First-principles data

At the PBEsol on HSE06 geometries level, a pair made of substitutional Se and substitutional Zn in diamond cubic Si [Fd3̄m, #227] (charge +1, spin 1/2, about Cs symmetry, nucleus: Zn with 3 Si at 2.33 to 2.40 Å and 1 Se at 2.62 Å, part of the defect, 2.4 Å from the atom with the most spin) (remark: probably depends on the cell's size) shows a local spin population from Voronoi analysis of 0.074 electrons.
At the PBEsol on HSE06 geometries level, a pair made of a Sn dopant on a Hf site and an interstitial Cu atom in monoclinic HfO₂ [P2₁/c, #14] (charge 0, spin 1/2, about C1 symmetry, nucleus: Sn with 5 O at 2.03 to 2.21 Å and 1 Cu at 2.45 Å, part of the defect and with the most spin) (remark: this charge is never the stable one) shows a local spin population from Voronoi analysis of 0.299 electrons.
At the HSE06 hybrid DFT level, a pair made of a Ge dopant on an Al site and a Hf dopant on an Al site in α-Al₂O₃ [R3̄c, #167] (charge +1, spin 1/2, about C3 symmetry, nucleus: Hf with 6 O at 2.03 to 2.06 Å, part of the defect, 2.78 Å from the atom with the most spin) (remark: this charge is never the stable one) shows a local spin population from Voronoi analysis of 0.022 electrons and a d-orbital spin population in the atom's PAW sphere of 0.014 electrons.
At the DD-PBE0 on HSE06 geometries level, Sc on Si's site next to interstitial O in 4H-SiC [P63mc] (4H polytype, charge +1, spin 1, on the quasi-cubic site of Si, about C1 symmetry, nucleus: Si with 4 C at 1.85 to 1.88 Å, 3.76 Å from the atom with the most spin) (remark: the ground state is unsure) shows a local spin population from Voronoi analysis of 0.000 electrons.
According to r2SCAN on HSE06 geometries, a pair made of a La dopant on a Hf site and a missing O atom in ordered Hf₀.₅Zr₀.₅O₂ [Pc, #7] (polar orthorhombic phase, Hf and Zr in alternate (001) planes, charge -2, spin 1/2, on the O site with 2 Hf and 1 Zr at a mean 2.11 Å, about C1 symmetry, nucleus: Zr with 7 O at 2.00 to 2.29 Å, with the most spin) has a local spin population from Voronoi analysis of 0.227 electrons.
At the HSE06 hybrid DFT level, a pair made of a Sc dopant on a Zr site and an interstitial H atom in monoclinic ZrO₂ (charge -1, spin 1/2, about C1 symmetry, nucleus: Zr with 7 O at 2.09 to 2.26 Å, 3.35 Å from the atom with the most spin) (remark: this charge is never the stable one) shows a local spin population from Voronoi analysis of 0.134 electrons, an atomic s spin population ρ_s (PAW sphere) of 0.011 electrons, a d-orbital spin population in the atom's PAW sphere of 0.097 electrons and a N_f↑ − N_f↓ in the atom's PAW sphere of 0.001 electrons.
At the PBEsol on HSE06 geometries level, Ru on Sn's site in rutile SnO2 [P42/mnm] (charge 0, spin 1, about D2h symmetry, nucleus: Sn with 6 O at 2.05 to 2.10 Å, 3.7 Å from the atom with the most spin, mean of 4 alike) shows a local spin population from Voronoi analysis of 0.003 electrons.
According to PBEsol on HSE06 geometries, a pair made of a F dopant on an O site and a Hf dopant on a La site in hexagonal La₂O₃ [P3̄m1, #164] (charge -1, spin 1/2, on the O site with 6 La at a mean 2.73 Å, about C1 symmetry, nucleus: La with 7 O at 2.30 to 2.90 Å, 3.7 Å from the atom with the most spin) (remark: the cell is far too small for this state) has a local spin population from Voronoi analysis of 0.085 electrons.
According to HSE06 hybrid DFT, a pair made of a Si dopant on an Al site and a Ti dopant on an Al site in wurtzite AlN [P6₃mc, #186] (charge +1, spin 1/2, about C1 symmetry, nucleus: Al with 4 N at 1.87 to 1.95 Å, 3.17 Å from the atom with the most spin) has a local spin population from Voronoi analysis of 0.007 electrons, an atomic s spin population ρ_s (PAW sphere) of 0.001 electrons, a spin-up minus spin-down p occupation in the atom's PAW sphere of 0.002 electrons and a d-orbital spin population in the atom's PAW sphere of 0.001 electrons.
At the PBEsol on HSE06 geometries level, a pair made of Ga on the As site and a N dopant on an As site in zinc-blende GaAs (charge +1, spin 1/2, about C1 symmetry, nucleus: Ga with 1 N at 2.03 Å, 1 Ga at 2.46 Å and 2 As at 2.54 to 2.58 Å, 2.46 Å from the atom with the most spin) shows a local spin population from Voronoi analysis of 0.040 electrons.
According to r2SCAN on HSE06 geometries, an interstitial Rh atom in β-Si₃N₄ (charge 0, spin 1/2, about C1 symmetry, nucleus: Rh with 4 N at 2.38 to 2.58 Å and 2 Si at 2.52 to 2.72 Å, part of the defect and with the most spin) has a local spin population from Voronoi analysis of 0.866 electrons.
At the r2SCAN on HSE06 geometries level, Zr on Si's site next to interstitial O in alpha-quartz SiO2 [P3221] (charge +1, spin 1/2, about C1 symmetry, nucleus: Si with 4 O at 1.60 to 1.64 Å, 3.52 Å from the atom with the most spin) shows a local spin population from Voronoi analysis of 0.000 electrons.
At the DD-PBE0 on HSE06 geometries level, Fe on Ga's site next to Si on Ga's site in wurtzite GaN [P63mc] (charge +1, spin 5/2, about C1 symmetry, nucleus: Fe with 4 N at 1.95 to 2.03 Å, part of the defect and with the most spin) shows a local spin population from Voronoi analysis of 4.074 electrons.
According to PBEsol on HSE06 geometries, a Ti dopant on a Ga site in cubic GaP (charge -1, spin 1, about Td symmetry, nucleus: P with 4 Ga at 2.35 to 2.36 Å, 5.97 Å from the atom with the most spin, mean of 12 alike) has a local spin population from Voronoi analysis of 0.005 electrons.